Crystal; Space group; System; Functional; Remark; Result
SnPtS4; P-3m1; Sn-site Sb, +2% biaxial strain in the (0001) plane, 1/4 doping; PBE+D3(BJ); -; theoretical E_gap (HOMO-LUMO) 0.000 eV
BiSb3Se3Te3; P1; -; PBEsol+D3(BJ); -; theoretical E_gap (HOMO-LUMO) 0.099 eV
trigonal Te; P3_121; substitutional As, on 1 of 27 sublattice sites; PBEsol+D3(BJ); -; theoretical E_gap (HOMO-LUMO) 0.000 eV
orthorhombic GeS; Pnma; Ge-site Al, doped with 25% aluminum; rev-vdW-DF2; -; theoretical E_gap (HOMO-LUMO) 0.000 eV
Cs4NCl; P-43m; N-site C, on 1 of 4 sublattice sites; PBEsol; doubtful: the moment doesn't fit the electron count, so bands are partly filled on this k-mesh; theoretical E_gap (HOMO-LUMO) 0.000 eV
Ge3Si; P3m1; Ge-site In (site 5 of 6), on 1 of 24 sublattice sites; rev-vdW-DF2; -; theoretical E_gap (HOMO-LUMO) 0.000 eV
GeSi3; P3m1; neutral Ge-site vacancy (site 3 of 4), calculated in a cell of 48 atoms; r2SCAN+rVV10; doubtful: the moment doesn't fit the electron count, so bands are partly filled on this k-mesh; theoretical E_gap (HOMO-LUMO) 0.000 eV
WMoS2Te2; P3m1; Te-site Bi (site 1 of 4), on 1 of 12 sublattice sites; PBE+D3(BJ); -; theoretical E_gap (HOMO-LUMO) 0.000 eV
AuAlS2; P6_3/mmc; Au-site Cd, doped with 25% cadmium; r2SCAN+D4; -; theoretical E_gap (HOMO-LUMO) 0.000 eV
InGa2AlAs4; R3m; As-site Sb (next to 4 Ga), on 1 of 16 sublattice sites; PBEsol; -; theoretical E_gap (HOMO-LUMO) 0.000 eV
MgCdF4; Cmmm; F-site O (4-fold site), biaxial ε∥ = +1.5% on (010) ≡ {110}_tet, 6.25% O; HSE06@PBE; -; "theoretical E_gap (HOMO-LUMO) 3.600 eV; net spin magnetic moment per cell 1 Bohr magnetons; maximum spin magnetic moment on a single atom 0.523 Bohr magnetons"
CdHg2Te3; P2; Zn substituting for Hg (site 2 of 3), 1 in 8; PW91; -; theoretical E_gap (HOMO-LUMO) 0.000 eV